First-principles data

According to HSE06, ordered CuTe0.5S0.5 (space group P-4m2) has a calculated band gap Eg of 0.0 eV. At the r²SCAN level, ScCoGa4 (space group Cmcm) shows a magnetic moment of 0.0 μ_B/atom.